Computed values

Ru3Si in P4/mmm, tetragonal was studied in DFT (r2SCAN), where its average energy of a set of vacancies equals 1.74 eV.
Within DFT (r2SCAN), ZrFeAl in Imma, orthorhombic is found to have an average energy of a set of vacancies of 2.61 eV.
Ta2Ge3Si in P3112 was studied in DFT (r2SCAN), where its average energy of a set of vacancies equals 1.12 eV.
Ho3ScBe4Si4 in P-3m1, trigonal was studied in DFT (r2SCAN), where its average energy of a set of vacancies equals 2.58 eV.
Within DFT (r2SCAN), BaLaZn2Si2 in P-3m1 is found to have an average energy of a set of vacancies of 1.83 eV.
Within DFT (r2SCAN), Ca5La5Ge6 in Amm2, orthorhombic is found to have an average energy of a set of vacancies of 1.10 eV.
YGe in Pnma was studied in DFT (r2SCAN), where its average energy of a set of vacancies equals 1.93 eV.
Within DFT-PBEsol, Sc3Ni6Si2 in Im-3m, cubic is found to have an average energy of a set of vacancies of 1.95 eV.
Within DFT (r2SCAN), TiNbAl2 in Cmmm, orthorhombic is found to have an average energy of a set of vacancies of 2.11 eV.
Y2AlSi2 in Immm was studied in DFT (r2SCAN), where its average energy of a set of vacancies equals 2.03 eV.
TiMnSi4 in F222 was studied in DFT (r2SCAN), where its average energy of a set of vacancies equals 1.14 eV.
Co8ZnAl7 in Pm-3m was studied in DFT (r2SCAN), where its average energy of a set of vacancies equals 1.68 eV.
triclinic RhBi2 was studied in r2SCAN+rVV10, where its average energy of a set of vacancies equals 1.44 eV.
Y2Fe3Co in R-3m, rhombohedral was studied in DFT (r2SCAN), where its average energy of a set of vacancies equals 2.46 eV.
Zr2MoAl3 in Cmcm, orthorhombic was studied in DFT (r2SCAN), where its average energy of a set of vacancies equals 2.47 eV.
Within DFT (r2SCAN), ScNi5 in F-43m, cubic is found to have an average energy of a set of vacancies of 1.71 eV.
Sc2Ni7 in R-3m, rhombohedral was studied in DFT (r2SCAN), where its average energy of a set of vacancies equals 1.44 eV.
YRu2Si2 in I4/mmm, tetragonal was studied in DFT (r2SCAN), where its average energy of a set of vacancies equals 3.09 eV.
Within DFT (r2SCAN), Ni2Si in P-62m is found to have an average energy of a set of vacancies of 1.15 eV.
TiRu4AlSi2 in P4/mmm, tetragonal was studied in DFT (r2SCAN), where its average energy of a set of vacancies equals 2.40 eV.
Co2TaAl in P63/mmc, hexagonal was studied in DFT (r2SCAN), where its average energy of a set of vacancies equals 2.85 eV.
TcGe in P213 was studied in DFT (r2SCAN), where its average energy of a set of vacancies equals 1.12 eV.
Within DFT (r2SCAN), Hf2WSi2 in P4/mbm, tetragonal is found to have an average energy of a set of vacancies of 2.73 eV.
Within DFT (r2SCAN), Nd2CuGa3 in P6/mmm, hexagonal is found to have an average energy of a set of vacancies of 1.64 eV.